First-principles data

## complex of a regular Si–Si bond and added Cl close to the Si(001)–SiO2 interface (structural model 2), 1.9 Å into the Si from interface 1
HSE06 hybrid DFT results
remark: one site in one model; the passivant doesn't stay bonded at the defect; the defect moves or rebonds away from this site; its rebonding leaves an atom further out short of a bond; this method missed its lab check
ε(0/-1) − E_VBM, Si: 0.58 eV